Simulation summary

formula  space group  method  cell volume per atom [Å3/atom]
rhombohedral ordered ZnS0.2Se0.8  R3m  GGA-PBEsol  21.7